PET-OMat-S (machine-learned potential) run on La3Al [Pm-3m], on the lattice of La3Sn finished: bulk modulus K = 31 GPa